DFT results

Calculations on a substrate-free HfO₂ film 6 cation layers thick, cut parallel to the (1̄11) plane of the monoclinic P21/c crystal (with 2 H2O taken up on each face, doped with 1 La for Hf and 1 interstitial H per 44 Å² cell, dopants in the second cation layer) with one-shot HSE06 on r2SCAN+rVV10 orbitals and geometries (remark: the same calculation in r2SCAN+rVV10 missed its lab check) yield a seg. energy w.r.t. mid-film (negative means favorable) of -0.113 eV per La.